Simulation summary

Compound  Symmetry  Case  Method  Remark  Result
barium zinc oxide (Ba2ZnO3)  C2/c  hole-type charge carriers  r2SCAN + spin-orbit coupling  The holes are so heavy that they may hop rather than move in bands, which the calculation assumes  Seebeck coefficient α for a doping density of 1e+18/cm³ at 900 K 875 μV/K; Seebeck coefficient α for a doping density of 1e+19/cm³ at 900 K 676 μV/K; Seebeck coefficient α for a doping density of 1e+20/cm³ at 900 K 478 μV/K; Seebeck coefficient α for a doping density of 1e+21/cm³ at 900 K 280 μV/K
TaRhGe  Pnma  -  r2SCAN + spin-orbit coupling  The undoped crystal's own electrons and holes change the coefficient by 10 μV/K or more up to 10²¹ per cm³ at 300 K, up to 10²¹ at 600 K and up to 10²¹ at 900 K, and the second set's often at heavier doping and lower temperature too. Those values hang on the overlap, and on giving electrons and holes the same relaxation time. HSE06 gives these bands no gap  intrinsic Saa(300 K) 26 μV/K; intrinsic Saa(600 K) 26 μV/K; intrinsic Saa(900 K) 21 μV/K; intrinsic b-axis thermopower at 300 K 15 μV/K; intrinsic b-axis thermopower at 600 K 4 μV/K; intrinsic b-axis thermopower at 900 K -4 μV/K
BaMnSe2  P21/c  at 300 K  r2SCAN+rVV10  -  cubic anharmonicity of the forces at classical thermal amplitudes as a percentage of the harmonic term 22; four-phonon percentage of the total scattering rate of heat-carrying phonons 7; coherence contribution to lattice thermal conductivity in percent 9
Ti6Si2B  P-62m  -  r2SCAN  -  electron–phonon mass-enhancement parameter λ 0.20; proportion of the total e-ph coupling strength λ carried by the three lowest-lying branches 22 %; superconducting transition temperature 0.00 K; anisotropic superconducting transition temperature 0.00 K; phonon-enhanced Sommerfeld coefficient 12 mJ/(K² mol of formula units); spin-summed density of states at the Fermi energy 0.49 per eV per atom